Calculated properties

When cubic GeSi2N4 (Fd-3m) is calculated with GGA-PBEsol, the ΔE_f is -0.85 eV/atom.
When trigonal Pt3Te4 (P-3m1) is calculated with r²SCAN+D4, the magnetization M is 0.00 μB/atom.